With r²SCAN, we obtain for the recoil ejection of Br from the surface of initially bare amorphous InGaZnO$_{4}$, then with 0.9 HBr per nm² added (kick along the outward normal to the Br atom, which has 2 Br-Zn bonds to the surface and is outermost, 1.16 nm² cell at 0 K) (remark: a learned potential made the glass) a mean length of its Br-Zn bonds to the surface (before the kick) of 2.49 Å, a Bader charge of the kicked Br (before the kick) of -0.55 e and a mean Bader charge of the Zn bonded to it (before the kick) of 1.24 e.